Computed values

Fe3Co2Ni7 (space group C2), (001) surface, 12.1 Å film by SevenNet-0 (machine-learned potential) → surface energy 1.75 J/m²